DFT results

Task: estimate the HSE result for an interstitial molybdenum atom (Mo$_\text{i}$) in cuprite red copper oxide (remark: the guest may have taken a host atom's site; this charge state isn't settled).
Answer: nearest-neighbour Mo–O distance, charge state +2 1.95 angstrom and nearest-neighbour Mo–O distance, charge state +1 1.96 angstrom

Task: estimate the r²SCAN-D4//ωB97X-D3(BJ) result for the gas-phase dissociative ionization e⁻ + InMe2(dmae) → InMe(dmae)⁺ + CH3 + 2 e⁻ (dmae: 2-dimethylaminoethoxo) (remark: not checked against measurements).
Answer: reaction threshold energy from thermochemistry at 0 K 8.01 eV

Task: estimate the rev-vdW-DF2//r²SCAN+rVV10 result for bis(cyclopentadienyl)cobalt adsorbed on a full inhibitor layer of (dimethylamino)trimethylsilane (bound by SiMe3(NMe2) → SiC5H14N* + ½ H2; 2.0 per nm²) on clean (0001) facet of Co (lateral cell area: 1.47 nm²) (remark: not checked against measurements; its electronic state is in doubt).
Answer: energy of molecular adsorption, with negative values meaning bound -0.64 eV

Task: estimate the transition-state theory on HSE06-D3(BJ)//r²SCAN+rVV10 result for the reaction [C11H19O2]* + Ru(EtCp)2 → EtCp* + [C11H19O2]Ru(EtCp) (Ru(EtCp)2 = bis(ethylcyclopentadienyl)ruthenium) at a full inhibitor layer of 2,2,6,6-tetramethyl-3,5-heptanedione (enol) (bound by Hthd + NH2* → C11H19O2* + NH3; 1.7 per nm²) on amorphous Si$_3$N$_4$ film surface with NH$_2$ and NH site densities of 4.3 and 4.3 nm⁻², respectively (1.16 nm² supercell, gas pressure 10 Pa) (remark: not checked against measurements; from a constrained structure, not a true saddle; its edge-sharing tetrahedra may be unusually reactive; one patch of a glass that a learned potential made; the slab has a lower form; with estimated vibrations).
Answer: log10 of the rate constant from the adsorbed state in s⁻¹ at 250 °C -91.9